Within LAK on r²SCAN geometries, an O atom (bonded to 1 In, 2 Ga and 1 Zn; 2.84 Å from the defect) at an O vacancy holding two H (charge +2; as one H on metal and a hydroxyl; the missing O was bonded to 2 In, 1 Ga and 1 Zn; nearest metals Ga at 1.9 Å, Zn at 2.1 Å, In at 2.3 Å, In at 2.5 Å and Zn at 3.3 Å) in a-InGaZnO4 model prepared by cooling at 3 K/ps (remark: such values missed their lab check; a learned potential made the glass) is found to have a C_Q (e²qQ/h) of ¹⁷O of -2.17 MHz.